Simulation summary

Q: What does r2SCAN give for Ra2BaNb2O8 (C2/c)?
A: The magnetization M is 0.00 Bohr magnetons per atom.

Task: estimate the HSEsol result for carborundum (SiC) (Pbam).
Answer: magnetization M 0.00 Bohr magnetons per atom

Q: What does r²SCAN+rVV10 give for brucite magnesium dihydroxide (P-3m1)?
A: The magnetization M is 0.00 Bohr magnetons per atom.

Task: estimate the r2SCAN result for Fe3Ge4Sb3 (Im-3m).
Answer: magnetization M 0.00 Bohr magnetons per atom

Q: What does HSE06 give for SrNb2O4 (Pbcm)?
A: The magnetization M is 0.00 Bohr magnetons per atom.

Q: What does r2SCAN give for ScMgB4 (Cmmm)?
A: The magnetization M is 0.00 Bohr magnetons per atom.

Q: What does r2SCAN give for Nd4Cd15S21 (Cm) (remark: 4f moments left out)?
A: The magnetization M is 0.00 Bohr magnetons per atom.

Task: estimate the r²SCAN+rVV10 result for InSiPS (Cmc21).
Answer: magnetization M 0.00 Bohr magnetons per atom

Q: What does r2SCAN give for Zr4AlC4O (I4/m)?
A: The magnetization M is 0.00 Bohr magnetons per atom.

Q: What does r²SCAN+rVV10 give for ordered Ga0.5Al0.5Sb (R3m)?
A: The magnetization M is 0.00 Bohr magnetons per atom.

Task: estimate the PBEsol result for LiMgCuGa (F-43m).
Answer: magnetization M 0.00 Bohr magnetons per atom

Task: estimate the PBEsol result for LiSc2Zn4Al (P4/mmm).
Answer: magnetization M 0.00 Bohr magnetons per atom

Q: What does r²SCAN+U give for ordered Rb0.5Na0.5MoO2 (P2/m)?
A: The magnetization M is 0.00 Bohr magnetons per atom.

Q: What does r²SCAN+rVV10 give for Ga5AsN6 (Cmc21)?
A: The magnetization M is 0.00 Bohr magnetons per atom.

Task: estimate the r2SCAN result for C14 Ta2Ni3Si.
Answer: magnetization M 0.48 Bohr magnetons per atom

Q: What does r²SCAN+rVV10 give for ordered K0.5Na0.5SbSe2 (P-1)?
A: The magnetization M is 0.00 Bohr magnetons per atom.

Q: What does r2SCAN give for LaPd2O3 (Pmmn)?
A: The magnetization M is 0.00 Bohr magnetons per atom.

Q: What does r2SCAN give for NaBa2InTe3 (R3m)?
A: The magnetization M is 0.00 Bohr magnetons per atom.

Q: What does r2SCAN give for MgSn3Sb3As (Pm-3m)?
A: The magnetization M is 0.00 Bohr magnetons per atom.

Task: estimate the r²SCANh result for SrLaBi3Nb2O11Te (P21).
Answer: magnetization M 0.00 Bohr magnetons per atom

Q: What does r2SCAN give for Cu3Ga (Fm-3m)?
A: The magnetization M is 0.00 Bohr magnetons per atom.

Q: What does r²SCAN+U give for MoBO4 (I41/amd)?
A: The magnetization M is 0.00 Bohr magnetons per atom.

Q: What does r2SCAN give for Sc6Ir2O (P21/c)?
A: The magnetization M is 0.00 Bohr magnetons per atom.

Task: estimate the r2SCAN result for HfTiTa2Al3 (P-6m2).
Answer: magnetization M 0.00 Bohr magnetons per atom